Simulation summary

With a learned potential, harmonic, on a structure that the potential relaxed and DFT didn't, we obtain for Li4Pd2HF in P-6m2 a wavenumber of the lowest-lying q = 0 optical phonon computed with an ML potential (negative for an unstable mode) of 33 cm-1, a maximum phonon frequency at Γ from a machine-learned interatomic potential (no NAC) of 851 cm-1, a phonon ω_min over cell-doubling q (ML potential, < 0 if imaginary) of 21 cm-1, a wavenumber of the largest imaginary mode from a machine-learned force field (written as negative, 0 if absent) of 0 cm-1, a highest phonon frequency from a machine-learned interatomic potential of 1064 cm-1 and a first moment of the normalised phonon DOS from a machine-learned potential of 349 cm-1. With PET-OMat, harmonic, on a structure that the potential relaxed and DFT didn't, we obtain for the lithium vanadium hydride LiVH4 in P4/mmm (element: H) a wavenumber of the lowest-lying q = 0 optical phonon computed with an ML potential (negative for an unstable mode) of 288 cm-1, a maximum phonon frequency at Γ from a machine-learned interatomic potential (no NAC) of 1398 cm-1, a phonon ω_min over cell-doubling q (ML potential, < 0 if imaginary) of 97 cm-1, a wavenumber of the largest imaginary mode from a machine-learned force field (written as negative, 0 if absent) of 0 cm-1, a highest phonon frequency from a machine-learned interatomic potential of 1419 cm-1 and a first moment of the normalised phonon DOS from a machine-learned potential of 802 cm-1. With a learned potential, harmonic, on a structure that the potential relaxed and DFT didn't, we obtain for the yttrium bismuth fluoride YBiF6 in Amm2 a wavenumber of the lowest-lying q = 0 optical phonon computed with an ML potential (negative for an unstable mode) of 51 cm-1, a maximum phonon frequency at Γ from a machine-learned interatomic potential (no NAC) of 466 cm-1, a phonon ω_min over cell-doubling q (ML potential, < 0 if imaginary) of 32 cm-1, a wavenumber of the largest imaginary mode from a machine-learned force field (written as negative, 0 if absent) of 0 cm-1, a highest phonon frequency from a machine-learned interatomic potential of 489 cm-1 and a first moment of the normalised phonon DOS from a machine-learned potential of 251 cm-1. With a learned potential, harmonic, on a structure that the potential relaxed and DFT didn't, we obtain for CuNaS4Sb2 in R3m a wavenumber of the lowest-lying q = 0 optical phonon computed with an ML potential (negative for an unstable mode) of -64 cm-1, a maximum phonon frequency at Γ from a machine-learned interatomic potential (no NAC) of 349 cm-1, a phonon ω_min over cell-doubling q (ML potential, < 0 if imaginary) of -64 cm-1, a wavenumber of the largest imaginary mode from a machine-learned force field (written as negative, 0 if absent) of -64 cm-1 and a highest phonon frequency from a machine-learned interatomic potential of 352 cm-1. Calculations on LaNi5H4 in P3m1 (element: H) with PET-MAD, harmonic (on a structure that the potential relaxed and DFT didn't) yield a wavenumber of the lowest-lying q = 0 optical phonon computed with an ML potential (negative for an unstable mode) of 60 cm-1, a maximum phonon frequency at Γ from a machine-learned interatomic potential (no NAC) of 1486 cm-1, a phonon ω_min over cell-doubling q (ML potential, < 0 if imaginary) of 16 cm-1, a wavenumber of the largest imaginary mode from a machine-learned force field (written as negative, 0 if absent) of 0 cm-1, a highest phonon frequency from a machine-learned interatomic potential of 1488 cm-1 and a first moment of the normalised phonon DOS from a machine-learned potential of 553 cm-1. With a learned potential, harmonic, on a structure that the potential relaxed and DFT didn't, we obtain for the Nb-Bi compound NbBi4 in P4/mcc a wavenumber of the lowest-lying q = 0 optical phonon computed with an ML potential (negative for an unstable mode) of 41 cm-1, a maximum phonon frequency at Γ from a machine-learned interatomic potential (no NAC) of 210 cm-1, a phonon ω_min over cell-doubling q (ML potential, < 0 if imaginary) of 21 cm-1, a wavenumber of the largest imaginary mode from a machine-learned force field (written as negative, 0 if absent) of 0 cm-1, a highest phonon frequency from a machine-learned interatomic potential of 214 cm-1 and a first moment of the normalised phonon DOS from a machine-learned potential of 86 cm-1. Calculations on the barium iridium hydride BaIrH3 in I4/mcm with a learned potential, harmonic, on a structure that the potential relaxed and DFT didn't yield a wavenumber of the lowest-lying q = 0 optical phonon computed with an ML potential (negative for an unstable mode) of 84 cm-1, a maximum phonon frequency at Γ from a machine-learned interatomic potential (no NAC) of 1858 cm-1, a phonon ω_min over cell-doubling q (ML potential, < 0 if imaginary) of 15 cm-1, a wavenumber of the largest imaginary mode from a machine-learned force field (written as negative, 0 if absent) of -19 cm-1 and a highest phonon frequency from a machine-learned interatomic potential of 1860 cm-1. Calculations on the lead magnesium selenide PbMgSe2 in Pmn21 with PET-MAD, harmonic (on a structure that the potential relaxed and DFT didn't) yield a wavenumber of the lowest-lying q = 0 optical phonon computed with an ML potential (negative for an unstable mode) of 43 cm-1, a maximum phonon frequency at Γ from a machine-learned interatomic potential (no NAC) of 223 cm-1, a phonon ω_min over cell-doubling q (ML potential, < 0 if imaginary) of 32 cm-1, a wavenumber of the largest imaginary mode from a machine-learned force field (written as negative, 0 if absent) of 0 cm-1, a highest phonon frequency from a machine-learned interatomic potential of 286 cm-1 and a first moment of the normalised phonon DOS from a machine-learned potential of 121 cm-1. Calculations on the Ir-Zn compound IrZn2 in Cmcm (element: Zn) with a learned potential, harmonic, on a structure that the potential relaxed and DFT didn't yield a wavenumber of the lowest-lying q = 0 optical phonon computed with an ML potential (negative for an unstable mode) of 74 cm-1, a maximum phonon frequency at Γ from a machine-learned interatomic potential (no NAC) of 247 cm-1, a phonon ω_min over cell-doubling q (ML potential, < 0 if imaginary) of 48 cm-1, a wavenumber of the largest imaginary mode from a machine-learned force field (written as negative, 0 if absent) of 0 cm-1, a highest phonon frequency from a machine-learned interatomic potential of 247 cm-1 and a first moment of the normalised phonon DOS from a machine-learned potential of 154 cm-1. With a learned potential, harmonic, on a structure that the potential relaxed and DFT didn't, we obtain for LaMgNaO6Te in R3 a wavenumber of the lowest-lying q = 0 optical phonon computed with an ML potential (negative for an unstable mode) of 44 cm-1, a maximum phonon frequency at Γ from a machine-learned interatomic potential (no NAC) of 796 cm-1, a phonon ω_min over cell-doubling q (ML potential, < 0 if imaginary) of 64 cm-1, a wavenumber of the largest imaginary mode from a machine-learned force field (written as negative, 0 if absent) of 0 cm-1, a highest phonon frequency from a machine-learned interatomic potential of 803 cm-1 and a first moment of the normalised phonon DOS from a machine-learned potential of 358 cm-1. Calculations on Tl2GeS3 in Cmc21 with a learned potential, harmonic, on a structure that the potential relaxed and DFT didn't yield a wavenumber of the lowest-lying q = 0 optical phonon computed with an ML potential (negative for an unstable mode) of 17 cm-1, a maximum phonon frequency at Γ from a machine-learned interatomic potential (no NAC) of 419 cm-1, a phonon ω_min over cell-doubling q (ML potential, < 0 if imaginary) of -23 cm-1, a wavenumber of the largest imaginary mode from a machine-learned force field (written as negative, 0 if absent) of -26 cm-1 and a highest phonon frequency from a machine-learned interatomic potential of 438 cm-1. With a learned potential, harmonic, on a structure that the potential relaxed and DFT didn't, we obtain for ClO6TaTe2 in R-3m a wavenumber of the lowest-lying q = 0 optical phonon computed with an ML potential (negative for an unstable mode) of -57 cm-1, a maximum phonon frequency at Γ from a machine-learned interatomic potential (no NAC) of 1060 cm-1, a phonon ω_min over cell-doubling q (ML potential, < 0 if imaginary) of -48 cm-1, a wavenumber of the largest imaginary mode from a machine-learned force field (written as negative, 0 if absent) of -57 cm-1 and a highest phonon frequency from a machine-learned interatomic potential of 1064 cm-1. With PET-MAD, harmonic (on a structure that the potential relaxed and DFT didn't), we obtain for the calcium tantalum tungsten hydride CaTaWH6 in I4mm (element: H) a wavenumber of the lowest-lying q = 0 optical phonon computed with an ML potential (negative for an unstable mode) of 135 cm-1, a maximum phonon frequency at Γ from a machine-learned interatomic potential (no NAC) of 1458 cm-1, a phonon ω_min over cell-doubling q (ML potential, < 0 if imaginary) of 48 cm-1, a wavenumber of the largest imaginary mode from a machine-learned force field (written as negative, 0 if absent) of 0 cm-1, a highest phonon frequency from a machine-learned interatomic potential of 1471 cm-1 and a first moment of the normalised phonon DOS from a machine-learned potential of 856 cm-1. With PET-MAD, harmonic (on a structure that the potential relaxed and DFT didn't), we obtain for Bi2GeSe4 in R-3m a wavenumber of the lowest-lying q = 0 optical phonon computed with an ML potential (negative for an unstable mode) of 31 cm-1, a maximum phonon frequency at Γ from a machine-learned interatomic potential (no NAC) of 185 cm-1, a phonon ω_min over cell-doubling q (ML potential, < 0 if imaginary) of 13 cm-1, a wavenumber of the largest imaginary mode from a machine-learned force field (written as negative, 0 if absent) of 0 cm-1, a highest phonon frequency from a machine-learned interatomic potential of 199 cm-1 and a first moment of the normalised phonon DOS from a machine-learned potential of 98 cm-1. Calculations on the bismuth rhenium oxide Bi4Re2O13 in P21/c with a learned potential, harmonic, on a structure that the potential relaxed and DFT didn't yield a wavenumber of the lowest-lying q = 0 optical phonon computed with an ML potential (negative for an unstable mode) of -71 cm-1, a maximum phonon frequency at Γ from a machine-learned interatomic potential (no NAC) of 980 cm-1, a phonon ω_min over cell-doubling q (ML potential, < 0 if imaginary) of -66 cm-1, a wavenumber of the largest imaginary mode from a machine-learned force field (written as negative, 0 if absent) of -71 cm-1 and a highest phonon frequency from a machine-learned interatomic potential of 981 cm-1. With a learned potential, harmonic, on a structure that the potential relaxed and DFT didn't, we obtain for AlLiO8Si3 in Pc (element: Li) a wavenumber of the lowest-lying q = 0 optical phonon computed with an ML potential (negative for an unstable mode) of 58 cm-1, a maximum phonon frequency at Γ from a machine-learned interatomic potential (no NAC) of 1194 cm-1, a phonon ω_min over cell-doubling q (ML potential, < 0 if imaginary) of 46 cm-1, a wavenumber of the largest imaginary mode from a machine-learned force field (written as negative, 0 if absent) of 0 cm-1, a highest phonon frequency from a machine-learned interatomic potential of 1242 cm-1 and a first moment of the normalised phonon DOS from a machine-learned potential of 533 cm-1. With a learned potential, harmonic, on a structure that the potential relaxed and DFT didn't, we obtain for the strontium mercury telluride Sr3Hg11Te2 in R-3m a wavenumber of the lowest-lying q = 0 optical phonon computed with an ML potential (negative for an unstable mode) of 15 cm-1, a maximum phonon frequency at Γ from a machine-learned interatomic potential (no NAC) of 139 cm-1, a phonon ω_min over cell-doubling q (ML potential, < 0 if imaginary) of -11 cm-1, a wavenumber of the largest imaginary mode from a machine-learned force field (written as negative, 0 if absent) of -11 cm-1 and a highest phonon frequency from a machine-learned interatomic potential of 140 cm-1. With a learned potential, harmonic, on a structure that the potential relaxed and DFT didn't, we obtain for the copper zinc thallium phosphide CuZnTlP4 in I-4m2 (element: Tl) a wavenumber of the lowest-lying q = 0 optical phonon computed with an ML potential (negative for an unstable mode) of 37 cm-1, a maximum phonon frequency at Γ from a machine-learned interatomic potential (no NAC) of 499 cm-1, a phonon ω_min over cell-doubling q (ML potential, < 0 if imaginary) of 25 cm-1, a wavenumber of the largest imaginary mode from a machine-learned force field (written as negative, 0 if absent) of 0 cm-1, a highest phonon frequency from a machine-learned interatomic potential of 499 cm-1 and a first moment of the normalised phonon DOS from a machine-learned potential of 210 cm-1. With a learned potential, harmonic, on a structure that the potential relaxed and DFT didn't, we obtain for the lead bismuth fluoride PbBi3F2 in P-3m1 a wavenumber of the lowest-lying q = 0 optical phonon computed with an ML potential (negative for an unstable mode) of 13 cm-1, a maximum phonon frequency at Γ from a machine-learned interatomic potential (no NAC) of 339 cm-1, a phonon ω_min over cell-doubling q (ML potential, < 0 if imaginary) of 7 cm-1, a wavenumber of the largest imaginary mode from a machine-learned force field (written as negative, 0 if absent) of 0 cm-1, a highest phonon frequency from a machine-learned interatomic potential of 377 cm-1 and a first moment of the normalised phonon DOS from a machine-learned potential of 110 cm-1. Calculations on the silver mercury fluoride Ag2HgF4 in Pbam with a learned potential, harmonic, on a structure that the potential relaxed and DFT didn't yield a wavenumber of the lowest-lying q = 0 optical phonon computed with an ML potential (negative for an unstable mode) of 38 cm-1, a maximum phonon frequency at Γ from a machine-learned interatomic potential (no NAC) of 394 cm-1, a phonon ω_min over cell-doubling q (ML potential, < 0 if imaginary) of 9 cm-1, a wavenumber of the largest imaginary mode from a machine-learned force field (written as negative, 0 if absent) of 0 cm-1, a highest phonon frequency from a machine-learned interatomic potential of 398 cm-1 and a first moment of the normalised phonon DOS from a machine-learned potential of 164 cm-1. Calculations on the tin ruthenium selenide SnRuSe in Pmn21 (element: Sn) with a learned potential, harmonic, on a structure that the potential relaxed and DFT didn't yield a wavenumber of the lowest-lying q = 0 optical phonon computed with an ML potential (negative for an unstable mode) of 82 cm-1, a maximum phonon frequency at Γ from a machine-learned interatomic potential (no NAC) of 287 cm-1, a phonon ω_min over cell-doubling q (ML potential, < 0 if imaginary) of 59 cm-1, a wavenumber of the largest imaginary mode from a machine-learned force field (written as negative, 0 if absent) of 0 cm-1, a highest phonon frequency from a machine-learned interatomic potential of 304 cm-1 and a first moment of the normalised phonon DOS from a machine-learned potential of 182 cm-1. With a learned potential, harmonic, on a structure that the potential relaxed and DFT didn't, we obtain for ZrTiTc in I4mm a wavenumber of the lowest-lying q = 0 optical phonon computed with an ML potential (negative for an unstable mode) of 145 cm-1, a maximum phonon frequency at Γ from a machine-learned interatomic potential (no NAC) of 291 cm-1, a phonon ω_min over cell-doubling q (ML potential, < 0 if imaginary) of 56 cm-1, a wavenumber of the largest imaginary mode from a machine-learned force field (written as negative, 0 if absent) of 0 cm-1, a highest phonon frequency from a machine-learned interatomic potential of 291 cm-1 and a first moment of the normalised phonon DOS from a machine-learned potential of 167 cm-1. Calculations on Ba2ZrSi2O8 in P4bm with a learned potential, harmonic, on a structure that the potential relaxed and DFT didn't yield a wavenumber of the lowest-lying q = 0 optical phonon computed with an ML potential (negative for an unstable mode) of 46 cm-1, a maximum phonon frequency at Γ from a machine-learned interatomic potential (no NAC) of 1053 cm-1, a phonon ω_min over cell-doubling q (ML potential, < 0 if imaginary) of -26 cm-1, a wavenumber of the largest imaginary mode from a machine-learned force field (written as negative, 0 if absent) of -38 cm-1 and a highest phonon frequency from a machine-learned interatomic potential of 1121 cm-1. Calculations on Li6ZnTe4 in P63mc with a learned potential, harmonic, on a structure that the potential relaxed and DFT didn't yield a wavenumber of the lowest-lying q = 0 optical phonon computed with an ML potential (negative for an unstable mode) of 30 cm-1, a maximum phonon frequency at Γ from a machine-learned interatomic potential (no NAC) of 380 cm-1, a phonon ω_min over cell-doubling q (ML potential, < 0 if imaginary) of 17 cm-1, a wavenumber of the largest imaginary mode from a machine-learned force field (written as negative, 0 if absent) of 0 cm-1, a highest phonon frequency from a machine-learned interatomic potential of 391 cm-1 and a first moment of the normalised phonon DOS from a machine-learned potential of 178 cm-1.